Calculated properties

| crystal | symmetry | theory | result |
|---|---|---|---|
| Zr3Bi2Sb | Cmcm | r2SCAN+rVV10 | bulk modulus 97 GPa |
| TmNi4Cd | F-43m, #216 | r2SCAN | mean Bader charge (Tm) 1.55 e; mean Bader charge (Ni) -0.41 e; mean Bader charge (Cd) 0.09 e |